Q: What does DFT-r2SCAN give for TaCsAs2O8 [C2/m] (under biaxial strain of -0.5% in the (010) plane) (remark: doubtful)?
A: The m_e* is 1.01 m_0.

Task: estimate the DFT-HSE06 result for α-cristobalite SiO2 [P4_12_12].
Answer: m_e* 0.55 m_0
Measurements on SiO2 (amorphous) find an electron mass of 0.5 m_e (film, tunnelling effective mass, thermally grown thin oxide, Fowler-Nordheim tunnelling).

Task: estimate the DFT (LDA) result for cubic Pb2ScNbO6 [Fm-3m].
Answer: m_e* 0.27 m_0

Q: What does mBEEF give for CuAlS2 [R-3m] (in the ScCuS2 lattice)?
A: The m_e* is 0.42 m_0.
Experimentally, unstrained CuAlS2 (I-42d) has an electron mass of 0.12 m_e (single crystal, exciton reflectivity analysis).

Task: estimate the DFT-PBEsol result for CaSrBa2P2O [Cmcm].
Answer: m_e* 0.18 m_0

Task: estimate the DFT-PBEsol result for SnPt4Zr4GeSi2 [Pm] (remark: doubtful).
Answer: m_e* 1.06 m_0

Q: What does rVV10 give for CTe2 [P4_2/mnm] (at 0.5 gigapascals) (remark: doubtful: the gap is so narrow that the bands may be inverted)?
A: The m_e* is 0.51 m_0.

Q: What does HISS give for Cd3Hg2STe4 [R3m]?
A: The m_e* is 0.09 m_0.

Q: What does DFT-r2SCAN give for Pb6SiSe8 [F-43m]?
A: The m_e* is 0.40 m_0.

Q: What does DFT-PBEsol give for ZnSiO3 [Cmcm]?
A: The m_e* is 0.30 m_0.

Task: estimate the rVV10 result for C2H6N10O2 [P-1] (under biaxial strain of +2% in the (001) plane) (remark: doubtful).
Answer: m_e* 5.14 m_0

Task: estimate the r2SCAN+D3(BJ)-ATM+SOC result for LiBSe2 [I-42d].
Answer: m_e* 0.40 m_0